Computed values

We ran RPBE on Ti diffusion along the Σ5 (001) twist grain boundary in fcc Ir (remark: the same calculation in r2SCAN missed its lab check) and found that its migration barrier of the Ti_Ir–V_Ir complex in the [310] direction is 1.36 eV, its migration barrier of the Ti_Ir–V_Ir complex in the [1̄30] direction is 1.38 eV, its barrier to titanium migration by an interstitial or interstitialcy mechanism along [310] is 1.28 eV and its barrier to titanium migration by an interstitial or interstitialcy mechanism along [1̄30] is 1.28 eV.